Computed values

Task: estimate the r²SCAN shifted to the HSE06 gap result for RbKRe2O8 in C2/m.
Answer: E_onset (direct absorption, α = 1/μm) 5.99 eV, calculated energy difference ΔE (absorption onset minus band gap) 0.09 eV, E_onset (direct absorption, α = 10/μm) 5.99 eV, absorption coefficient at 589 nm from direct transitions 0.00 per μm and ideal solar cell efficiency for a 0.5 μm thick absorber with direct absorption only 0.0 %

Q: What does DFT-r2SCAN give for ScMg2CSb in P4/mmm, tetragonal?
A: The cell volume per atom is 18 A^3/atom.

Task: estimate the DFT-r2SCAN result for HoNi2Si2 (holmium nickel silicide) in I4/mmm, tetragonal.
Answer: maximum ρλ over the transport axes 11.7 ×10⁻¹⁶ Ω m²

Task: estimate the DFT-r2SCAN result for BaLu2Si3O10 in P2_1/m, monoclinic.
Answer: pressure coefficient of the band gap dE_g/dP 49.0 meV/GPa, calculated volume deformation potential of the band gap aV -5.24 eV, calculated derivative of the smallest direct gap with respect to ln V -5.24 eV and bulk modulus under hydrostatic loading 107 GPa

Q: What does DFT-r2SCAN give for Sm2UN4 in Pbam?
A: The closest U–N contact distance is 2.05 Å and the closest Sm–N contact distance is 2.40 Å.

Task: estimate the DFT-r2SCAN result for the Zr-Ir compound Zr8Ir in I4/mmm, tetragonal.
Answer: formation energy -0.1 eV per atom

Task: estimate the DFT-HSE06 result for SrCu3O4 in P4/mmm.
Answer: calculated VBM–CBM gap 2.0 eV

Task: estimate the DFT-r2SCAN result for Ti4GaC2Bi in P-6m2, hexagonal.
Answer: DOS at the Fermi level (SOC included) 0.39 per eV per atom